BaNiPdZn (space group R3m) was studied in r2SCAN meta-GGA, where its energy of formation equals -0.35 eV per atom. Within r2SCAN meta-GGA, Y2NiIn2Sn4 (space group Cmmm) is found to have a unscreened plasma energy of free electrons of 4.52 eV, a least unscreened plasma energy over polarisations of 2.56 eV, a lowest plasmon of 13.41 eV, a plasmonic quality −ε1/ε2 at 633 nm of 0.12, a sunlight absorbed by an opaque piece of 39 % and a daylight through a 10 nm film of 23 %. Within r2SCAN meta-GGA, recoil-free γ-ray resonance absorption by tin-119 in HgSnGeO5 (space group C2/c) is found to have an isomer shift against CaSnO3 or SnO2 (Sn) of -0.01 mm/s, a quadrupole splitting (Sn) of 0.53 mm/s, a field gradient Vzz (Sn) of -6.17 ×10²¹ V/m² and a field gradient's asymmetry (Sn) of 0.46. Within r2SCAN meta-GGA, RbPtOsO6 (space group Imma) is found to have a cohesive energy with spin-orbit coupling of 4.52 eV/atom.